Simulation summary

Task: estimate the DFT-HSE06 result for Co substituting for Ag in LaAgSeTe [P21/c] (12.5% Co).
Answer: lattice constant a 6.832 Å, lattice constant b 7.995 Å, lattice constant c 7.862 Å, mean distance from the doped site to its 5 nearest neighbours 2.699 Å and change in volume per atom -0.684 %

Experimentally, undoped MgSe (zincblende, F-43m) has a band gap of 4.0 eV.
Task: estimate the DFT-HSE06 result for the Ga_Mg defect in B4 MgSe (1 out of 24).
Answer: calculated widest gap near the Fermi level 2.382 eV, calculated gap between filled and empty levels 0.507 eV, net spin moment of the cell 1 μB and largest spin moment on one atom 0.271 μB

Task: estimate the DFT-HSE06 result for the Cu_Si× defect in Cu2LuSi2 [I4/mmm, #139] (25-atom cell, chemical potentials of the pure elements) (remark: doubtful: it includes the strain energy of another functional's geometry).
Answer: formation energy 1.18 eV

Q: What does DFT-r2SCAN give for a (001) slab of Pt8Ta [I4/mmm, #139] (3.9 Å thick)?
A: The density of states within about 0.2 eV of the Fermi level is 0.892 states/eV per atom.

Task: estimate the DFT-HSE06 result for the Bi_Te defect in Sn3Te2S2 [P-1, #2] (1 out of 10).
Answer: density of states within about 0.4 eV of the Fermi level 0.295 states/eV per atom

Q: What does DFT-r2SCAN give for Mg substituting for In in Ti5In3 [P63/mcm] (1 in 12)?
A: The density of states within about 0.4 eV of the Fermi level is 1.156 states/eV per atom.

Q: What does PET-MAD-S 1.6 (machine-learned potential) give for a (100) slab of MoAgLiO4 [I-4, #82] (12.6 Å thick)?
A: The surface energy is 0.33 J/m².

Q: What does DFT-PBEsol give for a neutral Al-on-Nb antisite in Nb2V3Al [R-3m] (24-atom cell, from the pure elements)?
A: The formation energy is 0.42 eV.

Q: What does DFT-PBEsol give for the W_Mo defect in ZnMo3 [Pm-3n, #223] (1 out of 24)?
A: The substitution energy is 0.20 eV.

Task: estimate the WC result for Sn2Ir2Ti2LiNa [P-4m2, #115].
Answer: median energy of the optical transitions 2.756 eV

Task: estimate the DFT (LDA) result for the (11-20) surface of VZrCN [R-3m] (7.7 Å film).
Answer: calculated band gap 0.00 eV

Task: estimate the vdW-DF2 result for a (101) slab of ZnCaBa4 [P4/mmm, #123] (8.0 Å thick).
Answer: density of states within about 0.2 eV of the Fermi level 1.989 states/eV per atom

Q: What does SevenNet-0 (machine-learned potential) give for the Ag_Rh defect in PtRh2Zr5 [Fmmm, #69] (1 out of 8) (remark: doubtful: it relaxed to a cell whose proportions differ from the given one's by over 8%)?
A: The substitution energy is 1.55 eV.

Task: estimate the DFT-r2SCAN result for Ca5Ga [P4/mmm].
Answer: lattice constant a 3.787 Å, lattice constant c 15.26 Å, density 2.050 g/cm³, mean distance to the nearest neighbour 3.490 Å and shortest distance between two atoms 3.193 Å

Task: estimate the GW (G0W0 from r²SCAN) result for KHgTlTe [F-43m].
Answer: calculated band gap 1.81 eV

Q: What does DFT-PBEsol give for the Ti_Cd defect in zinc-blende CdSe (1 out of 16)?
A: The net spin moment of the cell is 1.925 μB and the largest spin moment on one atom is 1.292 μB.

Q: What does r²SCAN+rVV10 give for TaNb3S8 [R3m] (remark: doubtful: it includes the strain energy of another functional's geometry)?
A: The formation energy is -1.25 eV per atom.

Q: What does DFT (LDA) give for the (001) surface of Ba2NiO4 [I4/mmm] (19.3 Å film)?
A: The density of states within about 0.2 eV of the Fermi level is 1.104 states/eV per atom.

Task: estimate the DFT-r2SCAN result for the Bi_S defect (site 1 of 5) in a sheet of Sn4TiS5Se5 (1 out of 10).
Answer: lattice constant a 3.719 Å, lattice constant b 16.56 Å, height between the outermost atoms 4.007 Å, mean distance from the doped site to its 3 nearest neighbours 2.723 Å and change in area per atom 2.175 %

Q: What does BEEF-vdW give for a (110)-oriented film of InFeZr2 (approximately 9 Å thick, indexed in the ordered unit cell, with Ga on the outermost In sites)?
A: The work function is 4.07 eV.

Q: What does DFT (LDA) give for a 2D sheet of PtSn4S10 [C2/m, #12] (2-layer stack)?
A: The electron affinity is 5.12 eV.

Q: What does rev-vdW-DF2 give for the Lu_Nb defect in anti-NiAs-type NbN (1 out of 18)?
A: The density of states within about 0.4 eV of the Fermi level is 0.271 states/eV per atom.

Task: estimate the MACE-MPA-0 (machine-learned potential) result for Li substituting for Ni in HfNi2Si2 [I4/mmm] (1 in 10).
Answer: substitution energy 1.03 eV

Q: What does DFT-r2SCAN give for In3Ga2As2Sb3 [C2]?
A: The volume is 29.8 Å³ per atom.

Task: estimate the PBEsol+SOC result for a (10-10) slab of GaCuU [P63/mmc, #194] (11.9 Å thick).
Answer: work function 4.62 eV

Q: What does DFT-r2SCAN give for a (100) slab of NiCo3 [Pmmn, #59] (4.0 Å thick)?
A: The calculated band gap is 0.00 eV.

Q: What does DFT-r2SCAN give for Sc5Y3C2N2S4 [Cm, #8]?
A: The mean distance from Y to its 6 nearest neighbours is 2.556 Å and the mean distance from Sc to its 6 nearest neighbours is 2.528 Å.

Q: What does DFT (LDA) give for CsNaZnS2 [C2/c]?
A: The hole mass (harmonic mean over directions) is 0.752 m_e.

Task: estimate the DFT-r2SCAN result for a (100) slab of Bi3Pd2Sr2 [C2/m, #12] (15.9 Å thick).
Answer: mean distance to the nearest neighbour 2.898 Å, distance between the film's outermost nuclei 13.96 Å and shortest distance between two atoms 2.754 Å

Q: What does r²SCAN+SOC give for the Ti_Nb defect in Nb2Ge [I4/mcm, #140] (1 out of 16)?
A: The substitution energy is -0.39 eV.

Task: estimate the SCAN+rVV10 result for Hf2Zr6AsP7 [P4/mmm] (far pair) (remark: doubtful: it includes the strain energy of another functional's geometry).
Answer: interaction energy of the pair (negative for attraction) 0.077 eV

Q: What does r²SCAN+SOC give for a neutral Ag-on-Pd antisite in Pd2AgZn [Fm-3m] (32-atom cell, from the pure elements)?
A: The formation energy is 0.77 eV.